First-principles data

BaSr₅O₆ in C2/m, monoclinic
functional: optB88-vdW
remark: doubtful: it includes the strain energy of another functional's geometry
formation energy: -3.18 eV/atom

ZrSiSe₄ in I4₁/a, tetragonal
functional: LAK
remark: doubtful: it includes the strain energy of another functional's geometry
formation energy: -0.68 eV/atom

Hf₂SiGeO₈ in Pmma, orthorhombic
functional: HSE06
formation energy: -2.86 eV/atom

ScAl₂BN₄ in P2/m, monoclinic
functional: PET-OMat-S (machine-learned potential)
formation energy: -0.75 eV/atom

MgTiPd₄ in Cmmm, orthorhombic
functional: HSE06
formation energy: -0.68 eV/atom

SrCaNI in R3̄m, rhombohedral
functional: r2SCAN+D3(BJ)
formation energy: -1.49 eV/atom

LaCr₄Se₈ in R3̄m, rhombohedral, ferromagnetic
functional: WC
remark: doubtful: it includes the strain energy of another functional's geometry
formation energy: -0.74 eV/atom

GaNbO4 in P1, P1 order with 65% unlike pairs
functional: r²SCAN
formation energy: -2.55 eV/atom

Cs₂RuCl₅Br in I4mm, tetragonal
functional: PET-OMat-S (machine-learned potential)
formation energy: -1.40 eV/atom

Hf₂OsIn in P4/mmm, tetragonal
functional: PBEsol
formation energy: -0.38 eV/atom

Hg3SnSe2Te2 in P4mm
functional: MS0
remark: doubtful: it includes the strain energy of another functional's geometry
formation energy: -0.16 eV/atom

Zr₄CoNi₃Ge₄ in I4̄2m, tetragonal
functional: PET-OMat-S (machine-learned potential)
formation energy: -0.72 eV/atom

LaHgGa2Al4 in P4/mmm
functional: MACE-MPA-0 (machine-learned potential)
remark: doubtful: it relaxed to a cell whose proportions differ from the given one's by over 8%
formation energy: -0.26 eV/atom

Zr₄N₃ in C2/m, monoclinic
functional: r2SCAN+SOC
remark: doubtful: it includes the strain energy of another functional's geometry
formation energy: -1.71 eV/atom

CaTaNbIr₃ in I4/mmm, tetragonal
functional: SCAN+rVV10
remark: doubtful: it includes the strain energy of another functional's geometry
formation energy: -0.52 eV/atom

IrTeBr in C2/m, monoclinic
functional: r2SCAN+D3(BJ)
formation energy: -0.41 eV/atom

FeCo4Ni2 in R3m
functional: PBEsol
formation energy: 0.03 eV/atom

ZrIr₂Au in P4/mmm, tetragonal
functional: PET-OMAD-S (machine-learned potential)
formation energy: -0.61 eV/atom

Sr₂VNbO₆ in C2/m, monoclinic, ferromagnetic
functional: PBEsol
formation energy: -2.93 eV/atom

YBiIn2O6 in P-6m2
functional: PBEsol
formation energy: -2.04 eV/atom

LaPb in Pm3̄m, cubic
functional: r2SCAN+rVV10
formation energy: -0.65 eV/atom

Co₈Al in I4/mmm, tetragonal, ferromagnetic
functional: r²SCAN
formation energy: -0.11 eV/atom

LiCdAlTe3 in Cm
functional: HSE06
formation energy: -0.75 eV/atom

Ba₃V₂O₈ in C2/m, monoclinic
functional: HSE06
formation energy: -3.02 eV/atom

RhCu₂ in Cmcm, orthorhombic
functional: AM05
formation energy: 0.09 eV/atom

In₂SSe₂ in R3m, rhombohedral
functional: optB88-vdW
remark: doubtful: it includes the strain energy of another functional's geometry
formation energy: -0.54 eV/atom

CsAg₂P in I4₁/amd, tetragonal
functional: PBEsol
formation energy: -0.11 eV/atom

PdLi₄ in Immm, orthorhombic
functional: RPA@r2SCAN
formation energy: -0.19 eV/atom

NbMo₂SiN₂ in P4mm, tetragonal
functional: PET-OMat-S (machine-learned potential)
formation energy: -0.23 eV/atom

AgNi3Cu3Al in R3m
functional: PBEsol
formation energy: -0.05 eV/atom

CuRuBr6 in C2/m
functional: r2SCAN+rVV10
formation energy: -0.58 eV/atom

Mg2Zn2S3Se in R3m
functional: PBEsol
formation energy: -1.06 eV/atom